First-principles data

| Compound | Case | Functional | Remark | Result |
|---|---|---|---|---|
| amorphous InGaZnO4 of low density (5.24 g/cm³) | O atom (bonded to 2 In, 1 Ga and 1 Zn; 2.93 Å from the defect) at interstitial H (charge -1; as H on metal; nearest metals Ga at 1.6 Å, Zn at 1.8 Å, Ga at 3.0 Å, Zn at 3.2 Å and Ga at 3.3 Å) | r²SCAN | such values missed their lab check; a learned potential made the glass; usually not the lowest form at this charge | ¹⁷O quadrupolar coupling constant C_Q -3.10 MHz; asymmetry η_Q of the quadrupole coupling tensor 0.71 |
| amorphous mixed oxide of indium, gallium and zinc in the atomic proportions 10:1:1 | O atom (bonded to 4 In; 2.76 Å from the defect) at an O vacancy holding two H (charge +2; as one H on metal and a hydroxyl; the missing O was bonded to 4 In; nearest metals In at 2.1 Å, In at 2.2 Å, In at 2.3 Å, In at 2.3 Å and In at 3.4 Å) | LAK on r2SCAN geometries | such values missed their lab check; a learned potential made the glass | ¹⁷O quadrupolar coupling constant C_Q -2.66 MHz |
| amorphous In-Zn oxide (In:Zn = 1:1) | O atom (bonded to 2 In and 2 Zn; 3.47 Å from the defect) at interstitial H (charge +1; as a hydroxyl; nearest metals Zn at 2.4 Å, In at 2.5 Å, Zn at 2.6 Å, In at 2.7 Å and Zn at 2.7 Å) | LAK on r2SCAN geometries | such values missed their lab check; a learned potential made the glass; includes a lasting rearrangement of the glass | ¹⁷O quadrupolar coupling constant C_Q -2.57 MHz |
| amorphous In₂O₃ | O atom (bonded to 4 In; to 3 In without the defect; 3.97 Å from the defect) at interstitial H (charge -1; as a hydroxyl; nearest metals In at 2.6 Å, In at 2.7 Å, In at 2.8 Å, In at 2.8 Å and In at 3.1 Å) | r²SCAN | such values missed their lab check; a learned potential made the glass; it may ionize in a larger cell; metals trap two of the electrons, and in HSE06 such forms are almost never as stable as charge +1; includes a lasting rearrangement of the glass | ¹⁷O quadrupolar coupling constant C_Q 1.37 MHz; asymmetry η_Q of the quadrupole coupling tensor 0.79 |
| amorphous In-Ga-Zn oxide (In:Ga:Zn = 3:1:1) | O atom (bonded to 1 In and 2 Ga; to 2 In and 2 Ga without the defect; 2.61 Å from the defect) at an O vacancy holding two H (charge +2; as one H on metal and a hydroxyl; the missing O was bonded to 1 In and 3 Zn; nearest metals In at 2.0 Å, Zn at 2.1 Å, Zn at 2.3 Å, Zn at 2.8 Å and Zn at 3.1 Å) | LAK on r2SCAN geometries | such values missed their lab check; a learned potential made the glass | ¹⁷O quadrupolar coupling constant C_Q 3.75 MHz |
| amorphous mixed oxide of indium, gallium and zinc in the atomic proportions 2:1:1 | O atom (of a hydroxyl; neighbours Zn at 2.04 Å (which has 4 O), In at 2.14 Å (6 O), Ga at 2.18 Å (5 O); H at 1.022 Å; 1.02 Å from the defect) at interstitial H (charge +1; as a hydroxyl; nearest metals Zn at 2.4 Å, Ga at 2.5 Å, In at 2.6 Å, In at 2.7 Å and In at 2.7 Å) | LAK on r2SCAN geometries | such values missed their lab check; a learned potential made the glass | ¹⁷O quadrupolar coupling constant C_Q -3.23 MHz; asymmetry η_Q of the quadrupole coupling tensor 0.26 |
| non-crystalline In-Zn oxide of metal composition In:Zn = 1:3 | O atom (bonded to 1 In and 3 Zn; 3.82 Å from the defect) at an O vacancy holding one H (charge -1; as H on metal; the missing O was bonded to 1 In and 3 Zn; nearest metals Zn at 2.0 Å, Zn at 2.1 Å, Zn at 2.4 Å, In at 2.5 Å and Zn at 3.1 Å) | LAK on r2SCAN geometries | such values missed their lab check; a learned potential made the glass; it may ionize in a larger cell; metals trap two of the electrons, and in HSE06 such forms are almost never as stable as charge +1; includes a lasting rearrangement of the glass | ¹⁷O quadrupolar coupling constant C_Q 1.35 MHz |
| amorphous In-Ga-Zn oxide (In:Ga:Zn = 1:3:2) | O atom (bonded to 1 In and 2 Zn; 3.45 Å from the defect) at an O vacancy (charge 0; the missing O was bonded to 1 In and 2 Ga; nearest metals Ga at 1.5 Å, Ga at 1.6 Å, In at 2.7 Å, Zn at 3.3 Å and In at 3.5 Å) | LAK on r2SCAN geometries | such values missed their lab check; a learned potential made the glass | ¹⁷O quadrupolar coupling constant C_Q 5.85 MHz |
| non-crystalline In-Ga oxide of metal composition In:Ga = 3:1 | O atom (bonded to 4 In; 3.90 Å from the defect) at interstitial H (charge -1; as a hydroxyl; nearest metals In at 2.6 Å, In at 2.6 Å, In at 2.7 Å, Ga at 2.8 Å and Ga at 2.9 Å) | LAK on r2SCAN geometries | such values missed their lab check; a learned potential made the glass; it may ionize in a larger cell; metals trap two of the electrons, and in HSE06 such forms are almost never as stable as charge +1 | ¹⁷O quadrupolar coupling constant C_Q -2.81 MHz |
| amorphous In-Ga-Zn oxide (In:Ga:Zn = 4:1:1) | O atom (bonded to 3 In; 3.08 Å from the defect) at an O vacancy holding one H (charge -1; as H on metal; the missing O was bonded to 4 In; nearest metals Ga at 1.7 Å, In at 1.7 Å, In at 1.8 Å, In at 3.2 Å and Zn at 3.6 Å) | LAK on r2SCAN geometries | such values missed their lab check; a learned potential made the glass; it may ionize in a larger cell; metals trap two of the electrons, and in HSE06 such forms are almost never as stable as charge +1 | ¹⁷O quadrupolar coupling constant C_Q 3.93 MHz |
| non-crystalline Ga-Zn oxide of metal composition Ga:Zn = 5:1 | O atom (bonded to 2 Ga and 1 Zn at 1.84 to 2.10 Å), pristine structure from quench run 2 | r2SCAN with semicore states | such values missed their lab check; a learned potential made the glass | ¹⁷O quadrupolar coupling constant C_Q 5.15 MHz |
| amorphous mixed oxide of indium, gallium and zinc in the atomic proportions 1:3:6 | O atom (bonded to 1 In, 1 Ga and 1 Zn; 3.23 Å from the defect) at an O vacancy (charge +2; the missing O was bonded to 4 Zn; nearest metals Zn at 2.2 Å, Zn at 2.3 Å, Zn at 2.5 Å, Zn at 2.6 Å and Zn at 2.7 Å) | HSE06 on r2SCAN geometries | such values missed their lab check; a learned potential made the glass | ¹⁷O quadrupolar coupling constant C_Q 4.45 MHz |
| amorphous mixed oxide of indium, gallium and zinc in the atomic proportions 1:1:2 | O atom (bonded to 2 In and 1 Ga; 3.40 Å from the defect) at an O vacancy (charge 0; the missing O was bonded to 2 In and 2 Zn; nearest metals Zn at 1.7 Å, In at 1.7 Å, In at 2.3 Å, Zn at 3.0 Å and Ga at 3.5 Å) | LAK on r2SCAN geometries | such values missed their lab check; a learned potential made the glass; the structure isn't a minimum in HSE06 | ¹⁷O quadrupolar coupling constant C_Q 3.06 MHz |
| amorphous In-Ga-Zn oxide (In:Ga:Zn = 2:2:1) | O atom (bonded to 3 Ga at 1.84 to 2.07 Å), defect-free, quenched sample 7 | r2SCAN with semicore states | such values missed their lab check; a learned potential made the glass | ¹⁷O quadrupolar coupling constant C_Q 3.25 MHz |
| amorphous mixed oxide of indium, gallium and zinc in the atomic proportions 1:4:1 | O atom (bonded to 1 In and 3 Ga at 1.92 to 2.52 Å), pristine structure from quench run 1 | r2SCAN with semicore states | such values missed their lab check; a learned potential made the glass | ¹⁷O quadrupolar coupling constant C_Q 2.25 MHz |